{"compound": "Al2CS", "space_group": "R3m", "method": "DFT-LDA", "remark": "without LO-TO splitting", "ω_max(Γ) [1/cm]": 749}